| Crystal | Symmetry | Case | Method | Remark | Electron affinity [eV] |
|---|---|---|---|---|---|
| Sr2Bi2O2Te3 | C2/m | (010) surface, 8.5 Å film | PBEsol | - | 3.39 |
| Sc2MoO6 | P42/mnm | (001) surface, 18.5 Å film | r²SCAN+D3(BJ)-ATM | - | 2.54 |
| Cu<sub>2</sub>Ge<sub>3</sub>O<sub>8</sub> | #12 | (100) surface plane, 9.6 Å thick | HSE06 | not the ground state | 4.61 |
| Ga<sub>3</sub>Al<sub>2</sub>PAs<sub>4</sub> | #8 | (010) surface plane, 6.0 Å thick | LDA | - | 5.12 |
| RbInP | #12 | (010) surface plane, 4.2 Å thick | HSE06 | - | 1.36 |
| HgSbTeI | #8 | (010) surface plane, 6.4 Å thick | rVV10 | - | 4.14 |
| BaCaPb | #129 | (101) surface plane, 8.9 Å thick | r²SCAN | - | 3.58 |
| Cs2SiH6 | Fm-3m | (110) surface, 8.9 Å film | LDA | - | 2.31 |
| TiSn<sub>4</sub>S<sub>9</sub>Se | #8 | nanosheet, 1L | EV93 | - | 5.26 |
| AuGaS<sub>2</sub> | #9 | (010) surface plane, 4.2 Å thick | HSE06 | - | 3.52 |
| PdNiF<sub>6</sub> | #148 | (11-20) surface plane, 4.9 Å thick | HISS | - | 6.72 |
| Ba<sub>2</sub>MgF<sub>6</sub> | #139 | (100) surface plane, 8.0 Å thick | PBEsol | - | 1.26 |
| TlGaSe<sub>2</sub> | #140 | (100) surface plane, 8.0 Å thick | r²SCAN | - | 4.90 |
| Ti3AsSe3 | P63/m | (0001) surface, 3.5 Å film | r²SCAN | - | 4.69 |
| HfZrSSe<sub>3</sub> | #8 | nanosheet, 2-layer stack | HSE06+D3 | doubtful | 5.01 |
| NaSrBi | P-62m | (10-10) surface, 14.4 Å film | sX-LDA | - | 2.80 |